r2SCAN shifted to the HSE06 gap run on triclinic Ba₂Cu₂F₇ [P-1] finished: refractive index in the long-wavelength limit = 2.14, high-frequency dielectric constant = 4.58, refractive index n (λ = 589 nm) = 1.47, long-wavelength Δn = 1.301, 589 nm birefringence = 0.403, direct absorption onset at α = 1 μm⁻¹ = 0.72 eV
r2SCAN+rVV10 shifted to the HSE06 gap run on orthorhombic BaAgNpSe₃ [Cmcm] finished: refractive index in the long-wavelength limit = 2.65, high-frequency dielectric constant = 7.00, refractive index n (λ = 589 nm) = 2.78, long-wavelength Δn = 0.263, 589 nm birefringence = 0.236, direct absorption onset at α = 1 μm⁻¹ = 1.48 eV
r2SCAN+rVV10 shifted to the HSE06 gap run on monoclinic LuICl₂ [C2/m] finished: refractive index in the long-wavelength limit = 1.89, high-frequency dielectric constant = 3.57, refractive index n (λ = 589 nm) = 1.94, long-wavelength Δn = 0.092, 589 nm birefringence = 0.108, Abbe number (ν_d) = 28
r2SCAN+U shifted to the HSE06 gap run on triclinic ZnNi₂AsO₆ [P1] finished: refractive index in the long-wavelength limit = 2.33, high-frequency dielectric constant = 5.45, refractive index n (λ = 589 nm) = 2.80, long-wavelength Δn = 0.429, 589 nm birefringence = 0.975, direct absorption onset at α = 1 μm⁻¹ = 2.19 eV
r2SCAN+rVV10 shifted to the HSE06 gap run on monoclinic BaP₃ [C2/m] finished: refractive index in the long-wavelength limit = 2.99, high-frequency dielectric constant = 8.94, refractive index n (λ = 589 nm) = 3.59, long-wavelength Δn = 0.206, 589 nm birefringence = 0.511, direct absorption onset at α = 1 μm⁻¹ = 1.64 eV
r2SCAN+rVV10 shifted to the HSE06 gap run on CsZnScSe3 [Cmcm] finished: refractive index in the long-wavelength limit = 2.39, high-frequency dielectric constant = 5.70, refractive index n (λ = 589 nm) = 2.57, long-wavelength Δn = 0.162, 589 nm birefringence = 0.245, direct absorption onset at α = 1 μm⁻¹ = 2.68 eV
r2SCAN+U shifted to the HSE06 gap run on triclinic PbFe₂(P₂O₇)₂ [P-1] finished: refractive index in the long-wavelength limit = 1.81, high-frequency dielectric constant = 3.28, refractive index n (λ = 589 nm) = 1.85, long-wavelength Δn = 0.046, 589 nm birefringence = 0.056, Abbe number (ν_d) = 24
r2SCAN+rVV10 shifted to the HSE06 gap run on Rb2PtS2 [Immm] finished: refractive index in the long-wavelength limit = 2.25, high-frequency dielectric constant = 5.08, refractive index n (λ = 589 nm) = 2.38, long-wavelength Δn = 0.549, 589 nm birefringence = 0.689, direct absorption onset at α = 1 μm⁻¹ = 3.10 eV
r2SCAN shifted to the HSE06 gap + SOC run on monoclinic Rb₂YBiS₄ [P2/m] finished: refractive index in the long-wavelength limit = 2.47, high-frequency dielectric constant = 6.12, refractive index n (λ = 589 nm) = 2.75, long-wavelength Δn = 0.210, 589 nm birefringence = 0.322, direct absorption onset at α = 1 μm⁻¹ = 2.44 eV
r2SCAN+rVV10 shifted to the HSE06 gap run on RbSbTe2 [R-3m] finished: refractive index in the long-wavelength limit = 3.51, high-frequency dielectric constant = 12.3, refractive index n (λ = 589 nm) = 4.81, long-wavelength Δn = 0.537, 589 nm birefringence = 1.644, direct absorption onset at α = 1 μm⁻¹ = 1.64 eV
r2SCAN+U shifted to the HSE06 gap run on Ni3MoO4(TeO3)2 [P212121] finished: refractive index in the long-wavelength limit = 2.04, high-frequency dielectric constant = 4.16, refractive index n (λ = 589 nm) = 2.10, long-wavelength Δn = 0.074, 589 nm birefringence = 0.083, Abbe number (ν_d) = 23
r2SCAN+rVV10 shifted to the HSE06 gap run on C20H18O2 [P-1] finished: refractive index in the long-wavelength limit = 1.77, high-frequency dielectric constant = 3.14, refractive index n (λ = 589 nm) = 1.81, long-wavelength Δn = 0.212, 589 nm birefringence = 0.236, Abbe number (ν_d) = 28
r2SCAN shifted to the HSE06 gap run on tetragonal K₄CdV₅O₁₅Cl [P4] finished: refractive index in the long-wavelength limit = 1.87, high-frequency dielectric constant = 3.51, refractive index n (λ = 589 nm) = 1.93, long-wavelength Δn = 0.019, 589 nm birefringence = 0.001, Abbe number (ν_d) = 20
r2SCAN shifted to the HSE06 gap run on monoclinic Gd₂HfO₅ [C2/c] finished: refractive index in the long-wavelength limit = 1.97, high-frequency dielectric constant = 3.90, refractive index n (λ = 589 nm) = 2.01, long-wavelength Δn = 0.059, 589 nm birefringence = 0.062, Abbe number (ν_d) = 44
r2SCAN+rVV10 shifted to the HSE06 gap run on rhombohedral Tl₆PbCl₈ [R-3] finished: refractive index in the long-wavelength limit = 2.10, high-frequency dielectric constant = 4.39, refractive index n (λ = 589 nm) = 2.18, long-wavelength Δn = 0.012, 589 nm birefringence = 0.018, Abbe number (ν_d) = 17
r2SCAN+U shifted to the HSE06 gap run on triclinic K₄MnMo₃O₁₂ [P-1] finished: refractive index in the long-wavelength limit = 1.81, high-frequency dielectric constant = 3.26, refractive index n (λ = 589 nm) = 1.85, long-wavelength Δn = 0.012, 589 nm birefringence = 0.015, Abbe number (ν_d) = 26
r2SCAN+U shifted to the HSE06 gap run on rhombohedral ZnCoTi(PO₄)₃ [R3c] finished: refractive index in the long-wavelength limit = 1.86, high-frequency dielectric constant = 3.46, refractive index n (λ = 589 nm) = 1.94, long-wavelength Δn = 0.006, 589 nm birefringence = 0.004, Abbe number (ν_d) = 11
r2SCAN+rVV10 shifted to the HSE06 gap run on rhombohedral Ca₂PbI₆ [R-3m] finished: refractive index in the long-wavelength limit = 2.13, high-frequency dielectric constant = 4.56, refractive index n (λ = 589 nm) = 2.24, long-wavelength Δn = 0.022, 589 nm birefringence = 0.031, Abbe number (ν_d) = 14
r2SCAN shifted to the HSE06 gap run on ZrTi2Pt4Sb4 [I-42m] finished: refractive index in the long-wavelength limit = 3.89, high-frequency dielectric constant = 15.1, refractive index n (λ = 589 nm) = 5.34, long-wavelength Δn = 0.061, 589 nm birefringence = 0.073, direct absorption onset at α = 1 μm⁻¹ = 2.02 eV
r2SCAN+rVV10 shifted to the HSE06 gap run on trigonal Bi₄VTe₇ [P-3m1] finished: refractive index in the long-wavelength limit = 4.46, high-frequency dielectric constant = 19.9, refractive index n (λ = 589 nm) = 5.86, long-wavelength Δn = 0.250, 589 nm birefringence = 0.335, direct absorption onset at α = 1 μm⁻¹ = 1.07 eV
r2SCAN+rVV10 shifted to the HSE06 gap run on monoclinic C₁₃H₁₆N₄O₅ [Cc] finished: refractive index in the long-wavelength limit = 1.77, high-frequency dielectric constant = 3.12, refractive index n (λ = 589 nm) = 1.81, long-wavelength Δn = 0.319, 589 nm birefringence = 0.362, Abbe number (ν_d) = 23
r2SCAN+rVV10 shifted to the HSE06 gap run on cubic FrCaBr₃ [Pm-3m] finished: refractive index in the long-wavelength limit = 1.76, high-frequency dielectric constant = 3.10, refractive index n (λ = 589 nm) = 1.79, Abbe number (ν_d) = 35, direct absorption onset at α = 1 μm⁻¹ = 5.76 eV, theoretical excess of the optical onset over the energy gap = 0.23 eV
r2SCAN shifted to the HSE06 gap run on RbK2NpF6 [P21/c] finished: refractive index in the long-wavelength limit = 1.45, high-frequency dielectric constant = 2.09, refractive index n (λ = 589 nm) = 1.46, long-wavelength Δn = 0.026, 589 nm birefringence = 0.032, direct absorption onset at α = 1 μm⁻¹ = 4.57 eV
r2SCAN shifted to the HSE06 gap run on monoclinic Rb₂In₂SnO₆ [C2/m] finished: refractive index in the long-wavelength limit = 1.81, high-frequency dielectric constant = 3.27, refractive index n (λ = 589 nm) = 1.84, long-wavelength Δn = 0.075, 589 nm birefringence = 0.080, Abbe number (ν_d) = 34